Calculated properties

We ran r2SCAN on technetium phosphide (TcP3) [Pnma] and found that its theoretical density is 4.76 g/cc, its ΔE vs. competing phases is 217 meV per atom and its cohesive energy Ec is 4.41 eV per atom.

When calcium ytterbium indium hydride (Ca2YbIn2H2) [I4/mmm] is calculated with r2SCAN, the theoretical density is 5.36 g/cc, the ΔE vs. competing phases is 11 meV per atom, the cohesive energy Ec is 2.87 eV per atom and the D(EF) is 0.38 per eV per atom.